Relaxed structures from a DFT study of interstitial H near the interface of amorphous Al2O3 on β-Ga2O3(-201)

They can include metastable forms and reference structures, such as a clean host or a free molecule. Learned potentials proposed many of the starting structures, and made any amorphous part.

A periodic cell (Al48Ga60HO162, charge -1), relaxed in r2SCAN:
271
Lattice="10.5862 0 0 0.3246 10.5813 0 0 0 25.3893" pbc="T T T"
Al 0.461 9.941 0.029
Ga 5.967 8.684 0.116
Ga 3.68 6.665 0.214
Ga 9.867 2.268 0.33
Ga 7.841 0.137 0.432
Ga 1.694 4.228 0.476
O 5.46 6.941 0.726
O 3.396 4.853 0.764
O 0.981 2.64 1.026
O 0.375 5.504 1.039
O 7.611 9.064 1.017
O 6.252 3.977 1.114
O 4.768 9.924 1.109
O 9.594 0.474 1.167
O 3.921 1.879 1.216
O 8.367 6.124 1.154
O 2.601 7.748 1.206
O 6.669 1.41 1.272
O 10.473 8.507 1.29
O 1.85 10.435 1.305
O 8.872 3.385 1.453
Ga 6.491 5.896 1.965
Ga 4.36 3.754 2.053
Ga 2.072 1.586 2.2
Ga 1.022 7.234 2.178
Ga 8.671 8.033 2.213
Ga 3.22 9.248 2.198
Ga 5.079 0.781 2.416
Ga 7.296 2.905 2.476
Ga 9.441 4.945 2.509
Ga 10.838 10.146 2.638
O 2.732 3.191 3.007
O 5.004 5.318 2.993
O 7.101 7.371 3.145
O 3.328 0.365 3.299
O 5.519 2.521 3.346
O 1.97 6.128 3.299
O 9.845 6.742 3.255
O 7.708 4.626 3.366
O 1.485 8.879 3.398
O 9.254 9.468 3.447
O 0.632 1.099 3.484
O 4.244 8.095 3.451
O 6.447 10.23 3.516
O 8.35 1.772 3.609
O 10.616 3.972 3.611
Ga 3.733 6.337 3.979
Ga 5.938 8.503 4.021
Ga 10.042 2.316 4.15
Ga 1.819 4.429 4.091
Ga 7.784 0.113 4.158
H 3.369 4.815 4.594
Ga 9.773 6.879 5.13
Ga 3.201 0.522 5.155
Ga 5.413 2.629 5.212
Ga 7.572 4.775 5.206
Ga 1.4 8.948 5.24
O 4.908 0.939 5.718
O 7.108 3.083 5.758
O 9.267 5.22 5.753
O 0.865 7.278 5.754
O 3.068 9.446 5.777
O 5.875 8.707 5.912
O 7.695 0.259 6.003
O 2.084 1.722 5.979
O 9.886 2.387 6.008
O 1.462 4.484 6.016
O 6.414 5.955 5.963
O 3.684 6.663 5.972
O 8.625 8.052 5.962
O 10.81 10.159 5.993
O 4.332 3.746 6.148
Ga 0.517 1.135 6.984
Ga 8.126 2.032 7.018
Ga 2.682 3.252 7.019
Ga 10.319 4.153 6.991
Ga 4.866 5.395 6.993
Ga 1.917 6.236 6.99
Ga 7.064 7.488 6.964
Ga 4.099 8.341 6.959
Ga 9.243 9.589 6.982
Ga 6.262 10.474 6.977
O 9.321 0.776 8.014
O 6.55 1.452 8.007
O 0.924 2.88 8.027
O 8.758 3.573 8.033
O 3.115 5.024 8.038
O 5.313 7.132 8.016
O 2.528 7.785 8.016
O 7.469 9.234 8.001
O 4.726 9.883 7.999
O 0.36 5.669 8.053
O 1.539 0.073 8.243
O 8.092 6.435 8.241
O 10.262 8.541 8.245
O 3.707 2.183 8.277
O 5.913 4.347 8.28
Ga 3.245 0.489 8.78
Ga 5.403 2.658 8.78
Ga 7.609 4.763 8.821
Ga 9.785 6.86 8.806
Ga 1.377 8.97 8.788
Ga 9.2 0.911 9.863
Ga 0.791 3.041 9.87
Ga 2.981 5.156 9.889
Ga 5.182 7.254 9.865
Ga 7.353 9.364 9.856
O 0.301 1.36 10.442
O 2.482 3.478 10.449
O 9.036 9.816 10.441
O 4.668 5.599 10.481
O 6.868 7.695 10.457
O 3.118 0.63 10.647
O 8.044 2.114 10.642
O 4.011 8.439 10.638
O 6.188 10.57 10.618
O 5.298 2.774 10.664
O 10.22 4.239 10.652
O 7.485 4.9 10.695
O 1.828 6.342 10.693
O 9.669 6.996 10.68
O 1.252 9.095 10.654
Ga 1.354 0.277 11.642
Ga 6.482 1.528 11.64
Ga 4.644 9.983 11.633
Ga 3.536 2.408 11.668
Ga 8.67 3.657 11.667
Ga 5.704 4.526 11.716
Ga 0.26 5.768 11.697
Ga 7.896 6.632 11.724
Ga 2.457 7.877 11.673
Ga 10.086 8.738 11.677
O 4.734 1.169 12.72
O 1.992 1.804 12.663
O 6.933 3.296 12.745
O 4.136 3.95 12.689
O 6.331 6.063 12.729
O 8.533 8.174 12.69
O 2.873 9.607 12.683
O 10.707 10.284 12.655
O 7.513 0.455 12.848
O 9.122 5.418 12.789
O 0.684 7.538 12.799
O 5.678 8.916 12.85
O 9.71 2.587 12.854
O 1.296 4.685 12.875
O 3.459 6.851 12.968
Ga 9.214 0.904 13.352
Ga 0.825 3.002 13.397
Ga 7.366 9.356 13.417
Ga 2.971 5.15 13.462
Ga 5.161 7.27 13.469
Al 2.785 9.733 14.447
Al 4.662 1.211 14.518
Al 6.88 3.381 14.538
Al 9.134 5.495 14.606
Al 0.557 7.642 14.606
O 4.443 10.155 14.95
O 6.288 1.762 15.007
O 8.536 3.876 15.087
O 10.768 5.975 15.127
O 1.288 0.25 15.154
O 9.078 0.985 15.192
O 0.735 2.925 15.23
O 5.661 4.529 15.217
O 2.158 8.237 15.169
O 2.879 5.053 15.274
O 8.007 6.677 15.325
O 5.328 7.374 15.319
O 7.259 9.493 15.26
O 3.52 2.309 15.359
O 9.981 8.755 15.405
Al 6.426 6.07 15.925
Al 1.851 1.721 16.015
Al 7.301 0.674 16.115
Al 4.057 3.896 16.1
Al 9.633 2.733 16.217
Al 5.557 9.054 16.165
Al 10.494 10.357 16.175
Al 1.35 5.151 16.445
Al 8.453 8.294 16.429
Al 2.332 8.308 16.974
O 5.637 0.127 17.063
O 0.099 1.378 17.129
O 7.965 2.255 17.072
O 10.465 4.176 17.19
O 8.716 10.2 17.235
O 1.498 6.777 17.348
O 6.742 8.08 17.339
O 3.941 9.046 17.258
O 2.633 4.159 17.43
O 6.917 5.246 17.401
O 2.596 1.035 17.549
O 1.031 9.459 17.455
O 5.082 3.508 17.667
O 9.302 7.187 17.705
Al 4.083 0.137 17.912
Al 6.963 3.399 18.095
Al 1.067 0.429 18.291
Al 8.2 5.939 18.367
Al 3.793 4.104 18.724
Al 0.318 7.415 18.691
Al 7.787 0.535 18.814
Al 10.206 4.099 18.923
O 8.452 4.249 18.989
Al 6.615 8.269 19.113
O 6.612 1.905 19.165
O 4.157 5.556 19.648
O 10.693 5.741 19.557
O 2.09 7.901 19.616
O 4.354 0.435 19.658
O 7.47 6.804 19.722
O 4.908 8.335 19.699
O 7.536 9.63 19.701
O 9.14 0.686 19.878
O 0.456 2.868 19.858
O 10.287 8.582 19.916
O 1.161 0.166 19.958
O 3.467 2.927 19.998
Al 3.596 7.17 20.105
Al 5.197 2.054 20.268
Al 1.926 3.065 20.83
Al 4.4 9.706 20.791
Al 10.519 1.268 20.904
O 5.793 3.711 20.949
Al 1.216 9.095 20.853
Al 9.045 9.602 20.866
Al 5.015 5.291 21.333
Al 0.313 5.817 21.308
Al 7.974 6.495 21.399
O 1.652 4.657 21.67
O 9.225 5.232 21.828
O 4.079 6.855 21.785
O 2.904 9.418 21.761
O 8.636 8.031 21.924
O 10.587 10.231 21.912
O 5.377 1.459 21.958
O 1.559 1.817 21.959
O 0.885 7.327 21.993
O 6.394 6.229 22.072
O 5.548 9.305 22.058
O 9.482 2.201 22.223
O 8.133 10.557 22.304
Al 6.149 0.058 22.737
Al 5.583 3.119 22.747
O 4.27 4.395 22.749
Al 5.47 7.64 22.822
Al 8.866 3.722 22.88
Al 9.251 0.638 23.213
Al 2.635 4.756 23.181
O 7.169 3.678 23.459
Al 3.082 9.403 23.556
Al 1.723 1.72 23.688
Al 0.96 7.365 23.733
Al 8.618 8.279 23.682
O 6.908 7.962 23.974
O 3.038 0.522 24.096
O 2.043 3.407 24.149
O 2.183 6.143 24.193
O 9.847 7.02 24.233
O 4.256 8.162 24.158
O 1.498 8.955 24.241
O 0.219 1.015 24.338
O 5.255 2.391 24.383
O 9.707 4.124 24.396
O 9.4 9.723 24.394
O 6.181 10.482 24.487
O 8.247 1.666 24.673
Al 4.48 0.945 25.136
Al 6.801 2.85 25.123
Al 9.552 5.631 25.295

A periodic cell (Al48Ga60HO162, net moment 1 μB), relaxed in r2SCAN:
271
Lattice="10.5862 0 0 0.3246 10.5813 0 0 0 25.3893" pbc="T T T"
Al 0.452 9.942 0.022
Ga 5.961 8.682 0.122
Ga 3.666 6.67 0.201
Ga 9.874 2.259 0.341
Ga 7.822 0.145 0.407
Ga 1.669 4.25 0.424
O 3.359 4.868 0.811
O 5.432 6.945 0.793
O 7.591 9.083 1.038
O 0.976 2.689 1.096
O 0.381 5.526 1.058
O 8.369 6.135 1.15
O 4.755 9.964 1.095
O 9.582 0.477 1.175
O 3.872 1.925 1.239
O 6.18 4.02 1.164
O 6.645 1.433 1.252
O 2.603 7.703 1.274
O 10.478 8.504 1.294
O 1.84 10.444 1.308
O 8.785 3.389 1.384
Ga 4.327 3.765 2.047
Ga 6.435 5.882 2.03
Ga 2.073 1.615 2.236
Ga 1.019 7.198 2.216
Ga 8.676 8.024 2.18
Ga 3.198 9.289 2.155
Ga 5.07 0.776 2.406
Ga 7.269 2.886 2.47
Ga 9.35 4.954 2.461
Ga 10.838 10.122 2.624
O 2.772 3.235 3.194
O 4.901 5.293 3.154
O 9.877 6.717 3.245
O 7.107 7.354 3.157
O 3.315 0.399 3.297
O 5.518 2.499 3.331
O 7.643 4.631 3.357
O 2.04 6.051 3.408
O 4.282 8.213 3.409
O 1.488 8.841 3.395
O 0.627 1.085 3.491
O 9.263 9.437 3.45
O 6.453 10.254 3.522
O 8.315 1.756 3.606
O 10.478 3.926 3.557
Ga 3.75 6.537 3.925
Ga 1.599 4.381 4.035
Ga 5.985 8.531 4.031
Ga 7.803 0.079 4.167
Ga 9.997 2.257 4.166
H 3.971 4.166 4.987
Ga 9.752 6.889 5.119
Ga 3.182 0.521 5.155
Ga 5.535 2.487 5.171
Ga 7.564 4.779 5.208
Ga 1.377 8.954 5.237
O 9.273 5.209 5.727
O 0.855 7.273 5.726
O 3.067 9.425 5.749
O 4.893 0.91 5.752
O 7.125 3.08 5.783
O 4.296 3.793 5.825
O 1.533 4.476 5.921
O 3.673 6.561 5.856
O 8.611 8.062 5.945
O 5.86 8.696 5.918
O 7.689 0.257 6.008
O 2.064 1.715 5.983
O 9.883 2.39 6.015
O 6.412 5.961 5.964
O 10.789 10.165 5.976
Ga 1.905 6.231 6.938
Ga 0.501 1.113 6.994
Ga 2.598 3.232 7.049
Ga 10.271 4.147 7.002
Ga 4.883 5.46 7.023
Ga 7.077 7.492 6.968
Ga 4.101 8.37 6.957
Ga 9.245 9.579 6.999
Ga 6.272 10.455 7.012
Ga 8.133 2.012 7.052
O 9.33 0.764 8.022
O 6.556 1.436 8.019
O 0.905 2.899 8.018
O 8.74 3.566 8.042
O 3.142 4.984 7.961
O 0.371 5.65 8.004
O 5.284 7.137 8.001
O 2.541 7.76 7.958
O 7.474 9.219 8.008
O 4.722 9.884 8.009
O 1.553 0.055 8.221
O 3.747 2.193 8.171
O 5.897 4.302 8.183
O 8.099 6.415 8.219
O 10.287 8.511 8.221
Ga 3.246 0.511 8.773
Ga 5.418 2.635 8.814
Ga 7.577 4.759 8.818
Ga 9.795 6.838 8.806
Ga 1.398 8.947 8.786
Ga 9.198 0.909 9.882
Ga 0.78 3.048 9.886
Ga 2.982 5.153 9.855
Ga 5.173 7.264 9.876
Ga 7.353 9.364 9.875
O 0.311 1.355 10.421
O 2.499 3.464 10.392
O 4.678 5.581 10.423
O 6.869 7.683 10.437
O 9.046 9.804 10.428
O 3.125 0.652 10.63
O 8.036 2.116 10.64
O 10.207 4.249 10.639
O 4 8.451 10.625
O 1.258 9.092 10.643
O 6.187 10.578 10.617
O 5.294 2.777 10.665
O 7.462 4.894 10.682
O 1.828 6.342 10.656
O 9.669 6.991 10.671
Ga 1.355 0.281 11.641
Ga 4.641 9.993 11.635
Ga 6.482 1.53 11.659
Ga 3.53 2.415 11.672
Ga 8.661 3.661 11.67
Ga 5.697 4.534 11.72
Ga 0.259 5.771 11.693
Ga 7.891 6.633 11.726
Ga 2.453 7.876 11.668
Ga 10.087 8.736 11.677
O 1.984 1.816 12.648
O 10.708 10.286 12.644
O 4.732 1.176 12.721
O 6.927 3.299 12.745
O 4.125 3.962 12.672
O 6.319 6.072 12.715
O 8.531 8.175 12.68
O 2.877 9.618 12.675
O 7.52 0.45 12.846
O 9.712 2.585 12.842
O 9.113 5.416 12.783
O 0.688 7.535 12.79
O 5.681 8.917 12.838
O 1.299 4.682 12.853
O 3.461 6.85 12.949
Ga 9.219 0.904 13.358
Ga 0.82 3.007 13.402
Ga 7.366 9.354 13.422
Ga 2.964 5.157 13.464
Ga 5.156 7.278 13.474
Al 2.788 9.74 14.444
Al 4.665 1.214 14.525
Al 6.881 3.384 14.542
Al 9.133 5.497 14.606
Al 0.56 7.645 14.605
O 4.447 10.156 14.948
O 6.292 1.763 15.006
O 8.539 3.876 15.085
O 0.184 5.976 15.119
O 1.292 0.255 15.151
O 9.081 0.989 15.194
O 0.736 2.928 15.23
O 5.66 4.534 15.213
O 2.162 8.241 15.163
O 2.877 5.056 15.272
O 8.006 6.681 15.32
O 5.325 7.378 15.32
O 7.26 9.495 15.262
O 3.522 2.314 15.359
O 9.983 8.759 15.4
Al 6.426 6.075 15.926
Al 1.853 1.724 16.017
Al 7.303 0.676 16.117
Al 4.058 3.901 16.101
Al 9.636 2.735 16.22
Al 5.557 9.058 16.17
Al 10.495 10.359 16.178
Al 1.352 5.157 16.448
Al 8.455 8.299 16.428
Al 2.337 8.312 16.969
O 5.641 0.133 17.067
O 0.104 1.38 17.13
O 7.967 2.254 17.078
O 10.467 4.181 17.189
O 8.72 10.202 17.237
O 1.5 6.785 17.346
O 6.742 8.082 17.34
O 3.945 9.053 17.264
O 2.638 4.169 17.433
O 6.922 5.248 17.398
O 1.034 9.46 17.456
O 2.601 1.041 17.552
O 5.086 3.515 17.667
O 9.304 7.193 17.703
Al 4.089 0.146 17.92
Al 6.965 3.405 18.096
Al 1.073 0.43 18.289
Al 8.203 5.944 18.364
Al 3.801 4.114 18.725
Al 0.32 7.424 18.687
Al 7.785 0.545 18.814
Al 10.207 4.105 18.921
O 8.454 4.256 18.992
Al 6.619 8.274 19.112
O 6.613 1.916 19.174
O 10.696 5.747 19.555
O 2.095 7.907 19.623
O 4.359 0.443 19.67
O 4.166 5.561 19.66
O 7.472 6.808 19.721
O 4.915 8.339 19.713
O 7.534 9.638 19.704
O 9.135 0.69 19.887
O 0.456 2.872 19.858
O 10.29 8.586 19.92
O 1.159 0.171 19.958
O 3.48 2.939 20.005
Al 3.599 7.175 20.112
Al 5.204 2.065 20.282
Al 1.93 3.067 20.82
Al 1.22 9.102 20.85
Al 4.401 9.711 20.796
Al 10.519 1.275 20.9
Al 9.045 9.608 20.861
O 5.807 3.72 20.973
Al 5.022 5.298 21.338
Al 0.319 5.823 21.302
Al 7.978 6.497 21.392
O 1.657 4.66 21.667
O 9.233 5.241 21.835
O 4.078 6.861 21.8
O 2.904 9.426 21.77
O 8.631 8.036 21.922
O 10.589 10.241 21.921
O 5.384 1.477 21.981
O 1.564 1.822 21.954
O 0.894 7.329 21.996
O 6.399 6.239 22.075
O 5.533 9.316 22.085
O 9.487 2.212 22.232
O 8.132 10.552 22.315
Al 6.149 0.069 22.744
Al 5.601 3.138 22.765
O 4.283 4.411 22.769
Al 5.474 7.641 22.824
Al 8.885 3.738 22.892
Al 9.248 0.65 23.21
Al 2.64 4.76 23.166
O 7.188 3.708 23.493
Al 3.094 9.411 23.557
Al 1.731 1.718 23.676
Al 0.965 7.374 23.729
Al 8.613 8.294 23.67
O 6.906 7.96 23.994
O 3.049 0.532 24.102
O 2.053 3.405 24.148
O 2.175 6.132 24.208
O 9.851 7.045 24.233
O 4.257 8.156 24.188
O 1.515 8.955 24.259
O 0.23 1.03 24.359
O 5.267 2.424 24.412
O 9.752 4.147 24.402
O 9.4 9.73 24.401
O 6.192 10.498 24.5
O 8.253 1.67 24.668
Al 4.484 0.976 25.142
Al 6.821 2.883 25.145
Al 9.566 5.66 25.285

A periodic cell (Al48Ga60HO162, charge +1), relaxed in r2SCAN:
271
Lattice="10.5862 0 0 0.3246 10.5813 0 0 0 25.3893" pbc="T T T"
Al 0.447 9.945 0.002
Ga 5.964 8.672 0.119
Ga 3.672 6.648 0.199
Ga 9.865 2.261 0.336
Ga 7.809 0.14 0.405
Ga 1.683 4.216 0.454
O 3.365 4.849 0.842
O 5.438 6.935 0.793
O 0.966 2.662 1.123
O 0.393 5.513 1.077
O 7.592 9.077 1.051
O 4.752 9.943 1.113
O 9.578 0.466 1.173
O 3.867 1.904 1.244
O 6.204 4.014 1.155
O 8.385 6.135 1.165
O 6.636 1.422 1.274
O 2.607 7.681 1.277
O 10.48 8.49 1.316
O 1.834 10.434 1.335
O 8.821 3.378 1.435
Ga 6.451 5.877 2.015
Ga 4.331 3.747 2.088
Ga 2.072 1.584 2.242
Ga 1.039 7.156 2.218
Ga 8.68 8.017 2.184
Ga 3.216 9.258 2.152
Ga 5.059 0.785 2.412
Ga 7.254 2.898 2.467
Ga 9.374 4.951 2.473
Ga 10.826 10.083 2.587
O 4.945 5.287 3.135
O 2.751 3.186 3.187
O 7.118 7.352 3.166
O 3.294 0.382 3.312
O 5.492 2.521 3.333
O 9.894 6.72 3.263
O 7.664 4.637 3.358
O 2.074 6.026 3.442
O 4.276 8.175 3.432
O 1.499 8.81 3.387
O 9.261 9.448 3.481
O 6.428 10.245 3.521
O 0.553 1.017 3.572
O 8.293 1.772 3.608
O 10.524 3.949 3.577
Ga 3.798 6.469 3.958
Ga 5.979 8.519 4.025
Ga 7.763 0.1 4.135
Ga 9.968 2.309 4.125
Ga 1.667 4.353 4.087
H 10.434 0.066 5.076
Ga 9.752 6.888 5.13
Ga 3.207 0.538 5.168
Ga 5.389 2.656 5.189
Ga 7.562 4.775 5.203
Ga 1.546 8.801 5.202
O 4.914 0.965 5.722
O 7.088 3.084 5.748
O 9.271 5.209 5.728
O 0.856 7.243 5.76
O 3.126 9.433 5.768
O 4.238 3.851 5.938
O 6.414 5.968 5.942
O 3.673 6.605 5.87
O 5.886 8.71 5.912
O 0.313 10.14 5.899
O 7.733 0.25 5.991
O 2.074 1.719 5.995
O 9.892 2.359 5.996
O 1.502 4.477 5.953
O 8.625 8.065 5.966
Ga 8.123 2.035 7.001
Ga 2.716 3.263 6.989
Ga 10.3 4.165 6.994
Ga 4.873 5.38 6.956
Ga 1.924 6.214 6.985
Ga 7.062 7.477 6.967
Ga 4.138 8.343 6.97
Ga 6.259 10.489 6.981
Ga 0.551 1.225 7.1
Ga 9.17 9.58 7.054
O 9.367 0.748 7.985
O 6.579 1.44 8
O 0.933 2.925 8.023
O 8.754 3.566 8.009
O 3.129 5.018 7.999
O 0.364 5.667 8.016
O 5.298 7.117 7.987
O 2.545 7.781 7.951
O 7.461 9.233 8.008
O 4.737 9.891 7.993
O 1.571 0.05 8.197
O 3.755 2.185 8.206
O 5.923 4.312 8.203
O 8.11 6.421 8.207
O 10.313 8.533 8.167
Ga 3.266 0.506 8.78
Ga 5.435 2.642 8.801
Ga 7.601 4.76 8.814
Ga 9.796 6.865 8.796
Ga 1.413 8.954 8.793
Ga 9.206 0.914 9.869
Ga 0.799 3.061 9.896
Ga 2.995 5.157 9.878
Ga 5.181 7.257 9.863
Ga 7.347 9.371 9.884
O 0.327 1.354 10.382
O 2.512 3.468 10.401
O 4.691 5.584 10.429
O 6.878 7.682 10.416
O 9.058 9.802 10.385
O 5.859 0.007 10.603
O 3.126 0.642 10.627
O 8.046 2.122 10.613
O 10.215 4.259 10.626
O 1.833 6.353 10.65
O 4.008 8.451 10.606
O 1.264 9.097 10.633
O 5.308 2.777 10.656
O 7.484 4.899 10.672
O 9.682 7.008 10.652
Ga 1.361 0.289 11.636
Ga 4.645 9.992 11.635
Ga 6.49 1.538 11.652
Ga 3.543 2.417 11.674
Ga 8.673 3.666 11.664
Ga 5.709 4.534 11.717
Ga 0.267 5.781 11.691
Ga 7.898 6.637 11.718
Ga 2.463 7.879 11.669
Ga 10.091 8.743 11.67
O 1.986 1.822 12.631
O 10.708 10.299 12.616
O 4.737 1.175 12.712
O 6.941 3.299 12.732
O 4.136 3.964 12.665
O 6.331 6.074 12.702
O 8.531 8.187 12.655
O 2.88 9.616 12.666
O 7.533 0.447 12.819
O 9.728 2.583 12.817
O 1.312 4.685 12.839
O 9.127 5.427 12.768
O 0.692 7.542 12.781
O 5.694 8.913 12.819
O 3.473 6.848 12.937
Ga 9.224 0.91 13.355
Ga 0.828 3.014 13.401
Ga 7.372 9.36 13.421
Ga 2.975 5.158 13.463
Ga 5.167 7.278 13.47
Al 2.795 9.738 14.442
Al 4.671 1.212 14.522
Al 6.891 3.384 14.538
Al 9.141 5.5 14.599
Al 0.567 7.646 14.604
O 4.456 10.151 14.932
O 6.302 1.759 14.988
O 1.298 0.258 15.138
O 8.552 3.876 15.064
O 0.194 5.975 15.108
O 9.087 0.989 15.185
O 0.742 2.93 15.224
O 5.669 4.534 15.202
O 2.17 8.239 15.157
O 3.527 2.313 15.35
O 2.885 5.056 15.267
O 8.013 6.684 15.308
O 5.335 7.378 15.31
O 7.266 9.497 15.255
O 9.988 8.761 15.393
Al 6.435 6.075 15.921
Al 1.858 1.724 16.013
Al 7.306 0.681 16.117
Al 4.066 3.9 16.098
Al 9.641 2.74 16.216
Al 5.562 9.058 16.166
Al 10.5 10.36 16.175
Al 1.358 5.156 16.447
Al 8.461 8.298 16.427
Al 2.343 8.312 16.967
O 5.644 0.136 17.056
O 0.11 1.382 17.122
O 7.969 2.264 17.059
O 10.471 4.182 17.185
O 8.723 10.206 17.234
O 1.504 6.784 17.342
O 6.747 8.082 17.334
O 3.952 9.053 17.256
O 2.642 4.165 17.426
O 6.933 5.246 17.389
O 1.041 9.463 17.448
O 2.608 1.04 17.547
O 5.091 3.516 17.662
O 9.309 7.191 17.7
Al 4.094 0.145 17.916
Al 6.971 3.404 18.09
Al 1.08 0.431 18.285
Al 8.21 5.939 18.361
Al 3.803 4.109 18.721
Al 0.325 7.417 18.687
Al 7.785 0.534 18.819
Al 10.211 4.099 18.919
O 8.458 4.25 18.99
Al 6.62 8.264 19.109
O 6.618 1.91 19.166
O 10.699 5.741 19.557
O 2.098 7.904 19.622
O 4.365 0.436 19.667
O 4.164 5.554 19.663
O 7.475 6.799 19.718
O 4.919 8.332 19.715
O 7.536 9.627 19.706
O 9.133 0.682 19.894
O 0.456 2.866 19.86
O 10.295 8.58 19.922
O 1.16 0.17 19.956
O 3.482 2.932 20
Al 3.601 7.169 20.113
Al 5.208 2.057 20.278
Al 1.934 3.06 20.818
Al 1.226 9.101 20.844
Al 4.405 9.705 20.794
Al 10.52 1.271 20.897
Al 9.048 9.596 20.859
O 5.805 3.712 20.973
Al 5.02 5.291 21.339
Al 0.322 5.814 21.304
Al 7.979 6.486 21.389
O 1.654 4.647 21.678
O 9.236 5.233 21.845
O 4.08 6.856 21.803
O 2.905 9.422 21.769
O 8.637 8.023 21.922
O 10.593 10.236 21.924
O 5.387 1.467 21.981
O 1.568 1.818 21.957
O 0.901 7.316 22.003
O 6.402 6.23 22.077
O 5.528 9.31 22.095
O 9.488 2.205 22.241
O 8.132 10.539 22.323
Al 6.149 0.061 22.748
Al 5.597 3.13 22.757
O 4.28 4.402 22.773
Al 5.477 7.631 22.822
Al 8.883 3.732 22.894
Al 9.251 0.64 23.202
Al 2.637 4.746 23.175
O 7.183 3.699 23.49
Al 3.1 9.4 23.554
Al 1.732 1.709 23.675
Al 0.976 7.364 23.732
Al 8.619 8.284 23.666
O 6.913 7.954 23.998
O 3.045 0.52 24.111
O 2.049 3.394 24.168
O 2.189 6.122 24.224
O 9.863 7.038 24.245
O 4.263 8.147 24.197
O 1.521 8.947 24.269
O 0.229 1.025 24.365
O 5.257 2.416 24.411
O 9.741 4.129 24.424
O 9.4 9.723 24.404
O 6.195 10.492 24.513
O 8.244 1.673 24.686
Al 4.48 0.97 25.142
Al 6.808 2.881 25.132
Al 9.576 5.653 25.293
